First-principles data

- TiZn₆Al in Cmmm: DFT-r2SCAN number of 3d electrons per titanium atom in filled states 3.5, barycentre of the filled part of the Ti 3d band referenced to the Fermi energy -1.50 eV, number of 3d electrons per zinc atom in filled states 10, barycentre of the filled part of the Zn 3d band referenced to the Fermi energy -7.83 eV, number of 3p electrons per aluminum atom in filled states 3.3, barycentre of the filled part of the Al 3p band referenced to the Fermi energy -4.32 eV
- Na₆H₅F in C2/m: DFT-r2SCAN G-modulus 23.3 GPa, E-modulus 54.8 GPa, negative ratio of transverse to axial strain 0.17, volumetric mass density 1.67 g/cm³, bulk modulus under hydrostatic loading 28.0 GPa, universal anisotropy index A^U 0.03
- Cs₂Ni₃CoF₁₂ in C2/m: DFT-HSE06 calculated E_g 0.00 eV
- copper diselenide in C2/m: DFT-r2SCAN unscreened plasma energy of the conduction electrons 4.07 eV, lowest of the three principal unscreened plasma energies 1.67 eV, lowest-energy plasmon 19.02 eV, fraction of incident sunlight absorbed by an opaque specimen 56 %, visible light transmittance of a 10 nm film 47 %, width of the photon-energy range with hyperbolic dispersion 0.51 eV; vs observed: CuSe2 (phase not stated): plasma energy = 5.4 eV (approximate, free-carrier part with interband transitions removed, reflectivity Drude-oscillator fit)
- AuGeTe4 in C2/m: r2SCAN+rVV10 heat of formation -0.01 eV per atom
- KCaPuBr₆ in P-31c: r2SCAN+rVV10 E_above_hull 31 meV/atom, cohesive energy 3.81 eV per atom, volumetric mass density 4.09 g/cm³, ΔH_f (incl. SOC) -2.044 eV per atom
- Cs₂Fe(CO₃)₂ in C2/m: r2SCAN+U number of 5p electrons per cesium atom in filled states 5.9, barycentre of the filled part of the Cs 5p band referenced to the valence band edge E_v -7.90 eV, number of 3d electrons per iron atom in filled states 6.2, barycentre of the filled part of the Fe 3d band referenced to the valence band edge E_v -3.35 eV, number of 2p electrons per carbon atom in filled states 1.4, barycentre of the filled part of the C 2p band referenced to the valence band edge E_v -7.02 eV
- Cs2Pt3Po4 in Fmmm: DFT-r2SCAN r2SCAN-calculated gap in the absence of spin-orbit effects 0.70 eV
- Cs₄USe₄ in I-42m: DFT-HSE06 calculated direct gap E_g^dir 2.96 eV
- LaMnSb₃ in Pbcm: r2SCAN+rVV10 number of 5d electrons per lanthanum atom in filled states 2.2, barycentre of the filled part of the La 5d band referenced to the Fermi energy -2.82 eV, number of 4f electrons per lanthanum atom in filled states 0.2, barycentre of the filled part of the La 4f band referenced to the Fermi energy -1.63 eV, number of 3d electrons per manganese atom in filled states 5.6, barycentre of the filled part of the Mn 3d band referenced to the Fermi energy -3.21 eV
- Li₂CoCr₂O₆ in C2/m: r2SCAN+U product of resistivity and electron mean free path along the least favourable axis 390 ×10⁻¹⁶ Ω m², charge-current spin polarization P_j 100 %
- Sc₂RuGe in P4/mmm: DFT-r2SCAN reflectivity (450 nm) 48 %, reflectivity (550 nm) 48 %, reflectivity (633 nm) 54 %, reflectivity (650 nm) 54 %
- Li₇Nb₈O₂₄ in P1: r2SCAN shifted to the HSE06 gap static refractive index n(0) 2.18, ε_∞ 4.75, refractive index at a wavelength of 589 nm 2.29, Δn (long-wavelength limit) 0.068, 589 nm birefringence 0.096, threshold energy for direct absorption of 1 per micrometer 2.39 eV
- Ca₂ZrF₈ in I-42m: r2SCAN + SOC spin-orbit-induced spin splitting in the valence band 0.00 meV, spin splitting of the conduction band 0.00 meV
- Ce₈VS₁₇ in C2/m: DFT-r2SCAN E_above_hull 20 meV/atom, cohesive energy 5.34 eV per atom, volumetric mass density 4.84 g/cm³
- CaPt₂Zn₂ in I4/mmm: DFT-r2SCAN G-modulus 37.3 GPa, E-modulus 100 GPa, negative ratio of transverse to axial strain 0.35, volumetric mass density 10.2 g/cm³, bulk modulus under hydrostatic loading 104 GPa, universal anisotropy index A^U 0.19
- PtGaO₂ in R-3m: DFT-r2SCAN reflectivity (450 nm) 31 %, reflectivity (550 nm) 27 %, reflectivity (633 nm) 36 %, reflectivity (650 nm) 38 %
- C5H6N2 in P212121: r2SCAN + SOC spin-orbit-induced spin splitting in the valence band 0.00 meV, spin splitting of the conduction band 0.00 meV
- La₁₀In₃Sn₃ in P-62m: DFT-r2SCAN relative change in magnetic moment per unit volumetric strain, (dM/M)/(dV/V) -1.39, bulk modulus under hydrostatic loading 40.9 GPa
- Zr₂Pd₄Zn₃ in C2/m: DFT-r2SCAN product of resistivity and electron mean free path along the least favourable axis 41.9 ×10⁻¹⁶ Ω m²
- Cu₃AsSe₄ in P-43m: DFT-r2SCAN (V_xx − V_yy)/V_zz at the Se site 0.00
- K₂NpSnS₄ in P2/m: DFT-HSE06 calculated direct gap E_g^dir 1.35 eV
- CdCr2(P2O7)2 in P-1: r2SCAN+U electron effective mass m* 1.80 m_e
- C₁₂H₁₁BrN₂O in P-1: r2SCAN+rVV10 shifted to the HSE06 gap static refractive index n(0) 1.79, ε_∞ 3.21, refractive index at a wavelength of 589 nm 1.84, Δn (long-wavelength limit) 0.265, 589 nm birefringence 0.297, V_d 22
- Hf₂CoRh in Fm-3m: DFT-r2SCAN net magnetization 0.00 μB/atom
- GdBe₂B₄O₈(BO₃) in Pna2₁: DFT-r2SCAN number of 2p electrons per oxygen atom in filled states 4.9, barycentre of the filled part of the O 2p band referenced to the valence band edge E_v -2.97 eV
- GeO2 in Ama2: DFT-r2SCAN number of 4s electrons per germanium atom in filled states 0.5, barycentre of the filled part of the Ge 4s band referenced to the valence band edge E_v -7.05 eV, number of 4p electrons per germanium atom in filled states 0.9, barycentre of the filled part of the Ge 4p band referenced to the valence band edge E_v -3.56 eV, number of 2p electrons per oxygen atom in filled states 5.0, barycentre of the filled part of the O 2p band referenced to the valence band edge E_v -1.74 eV
- Ba₃IrC₄ in C2/m: DFT-r2SCAN average Ba Bader charge 1.33 e, average Ir Bader charge -0.63 e, average C Bader charge -0.84 e
- SnGe3Se4 in Pmn21: r2SCAN+rVV10 electron effective mass m* 0.44 m_e
- C14H18Br2N2Pd in P-1: r2SCAN+rVV10 electron effective mass m* 14.00 m_e
- CsBiMgI₆ in P312: r2SCAN+rVV10 heat of formation -1.00 eV per atom
- vanadium disilicide in Fddd: DFT-r2SCAN interband part of Im ε(ω) at a photon energy of 3 eV 14, interband part of Im ε(ω) at a photon energy of 5 eV 25